When Sb$_3$Al$_2$N$_5$ (space group I-4m2) is calculated with HSE06, the average volume per atom is 14.6 A^3/atom.